DFT results

* SnGeSi4 (P-3m1), Ga substituting for Sn, 1 in 6: MACE-MPA-0 (machine-learned potential) substitutional energy -0.38 eV
* scheelite-type LiBiF$_{4}$, Cl replacing F (Cl$_{\mathrm{F}}$), 1 in every 16 substituted: r2SCAN substitutional energy 2.50 eV
* IGZO (R3m, rhombohedral), Sr replacing In (Sr$_{\mathrm{In}}$), 1 in every 4 substituted: HSE06 (remark: doubtful: it includes the strain energy of another functional's geometry) substitutional energy 0.79 eV
* D024 TiPd$_{3}$, Au replacing Ti (Au$_{\mathrm{Ti}}$) (site 2 of 2), 1 in every 12 substituted: r2SCAN (remark: doubtful) substitutional energy 1.53 eV
* wurtz-stannite Cu$_{2}$HgSiS$_{4}$, Se replacing Hg (Se$_{\mathrm{Hg}}$), 1 in every 4 substituted: HSE06 substitutional energy 2.90 eV
* TaWMo$_{2}$C$_{4}$ (P3m1, trigonal), P replacing C (P$_{\mathrm{C}}$) (next to 3 Ta and 3 W), 1 in every 16 substituted: MS-B86bl (remark: doubtful: it includes the strain energy of another functional's geometry) substitutional energy 0.48 eV
* stannite CZTS, Ag replacing Cu (Ag$_{\mathrm{Cu}}$), 1 in every 10 substituted: MS-PBEl (remark: doubtful: it includes the strain energy of another functional's geometry) substitutional energy 0.37 eV
* HfTaNbC3 (P4mm), W substituting for Ta (site 2 of 2), 1 in 8: PET-OMat-S (machine-learned potential) substitutional energy 1.79 eV
* L10 AuCu (P4/mmm), Ti substituting for Cu, 1 in 16: PBEsol substitutional energy -0.74 eV
* ordered SrHf$_{0.75}$Zr$_{0.25}$O$_{3}$ (P$\bar{1}$, triclinic), P replacing O (P$_{\mathrm{O}}$) (site 6 of 6), 1 in every 24 substituted: MACE-MPA-0 (machine-learned potential) substitutional energy 7.35 eV
* InGa4Al3Sb8 (Cm), As substituting for Sb (site 2 of 8), 1 in 24: PET-OMat-S (machine-learned potential) substitutional energy -0.47 eV
* V$_{3}$Cr$_{4}$ (R$\bar{3}$, rhombohedral), Ta replacing vanadium (Ta$_{\mathrm{V}}$), 1 in every 12 substituted: PET-OMat-S (machine-learned potential) substitutional energy 0.47 eV
* AuBiOSe (P2$_{1}$, monoclinic), Te replacing Se (Te$_{\mathrm{Se}}$) (site 1 of 2), 1 in every 8 substituted: r2SCAN (remark: doubtful: it includes the strain energy of another functional's geometry) substitutional energy 0.39 eV
* Sr$_{3}$ZrAl$_{2}$O$_{9}$ (P$\bar{3}$m1, trigonal), Sn replacing Al (Sn$_{\mathrm{Al}}$), 1 in every 4 substituted: HSE06 substitutional energy 1.48 eV
* Li7TaO6 (R3), Co substituting for Li (site 1 of 3), 1 in 14: r2SCAN+rVV10 substitutional energy 3.69 eV
* ordered Si$_{0.5}$Ge$_{0.5}$ (P3m1, trigonal), Sb replacing Ge (Sb$_{\mathrm{Ge}}$) (site 1 of 3), 1 in every 12 substituted: LDA substitutional energy 0.95 eV
* ordered Sn$_{0.125}$Si$_{0.875}$ (Pmm2, orthorhombic), P replacing Si (P$_{\mathrm{Si}}$) (site 4 of 7), 1 in every 28 substituted: mBEEF (remark: doubtful: it includes the strain energy of another functional's geometry) substitutional energy 0.52 eV
* tetragonal yttrium dicarbide (I4/mmm, tetragonal), N replacing C (N$_{\mathrm{C}}$), 1 in every 16 substituted: r2SCAN substitutional energy -0.97 eV
* Ni3Cu (C2/m), Zn substituting for Cu, 1 in 9: r2SCAN substitutional energy -0.45 eV
* YbPtBi (F$\bar{4}$3m, cubic), Al replacing Pt (Al$_{\mathrm{Pt}}$), 1 in every 16 substituted: HSE06 (remark: doubtful: it includes the strain energy of another functional's geometry) substitutional energy 1.04 eV
* beryllium diphosphide (C2/c, monoclinic), Mg replacing P (Mg$_{\mathrm{P}}$) (site 2 of 5), 1 in every 32 substituted: PBEsol (remark: doubtful) substitutional energy 2.50 eV
* Sc$_{2}$Ir$_{6}$B (Fm$\bar{3}$m, cubic), Y replacing Sc (Y$_{\mathrm{Sc}}$), 1 in every 8 substituted: rev-vdW-DF2 (remark: doubtful: it includes the strain energy of another functional's geometry) substitutional energy 0.57 eV
* Mg$_{5}$PdAl (P4/mmm, tetragonal), Cu replacing Mg (Cu$_{\mathrm{Mg}}$) (14-fold site), 1 in every 20 substituted: r2SCAN substitutional energy 0.46 eV
* ordered Cd$_{0.5}$Zn$_{0.5}$S$_{0.75}$Se$_{0.25}$ (Fmm2, orthorhombic), Cl replacing S (Cl$_{\mathrm{S}}$) (site 2 of 2), 1 in every 12 substituted: r2SCAN+D3(BJ)-ATM (remark: doubtful: it includes the strain energy of another functional's geometry) substitutional energy 1.22 eV